In experiments on bulk Ga2O3 (β, C2/m), the optical gap is 4.7 eV (single crystal, (100) face, UV transmission). With PBE, we obtain for a (100)-oriented beta-Ga2O3 surface (No. 12) (17.9 Å film) a computed bandgap energy of 2.27 eV.

Calculations on GeSi3 (P3m1) with HSEsol yield a computed bandgap energy of 0.89 eV.